Simulation summary

formula; space group; theory; remark; E_mix (ref. Cs2HgCl4 and Cs2ZnCl4, both P21) [meV atom⁻¹]
Cs4ZnHgCl8; Pm; r2SCAN; doubtful: it includes the strain energy of another functional's geometry; 0.553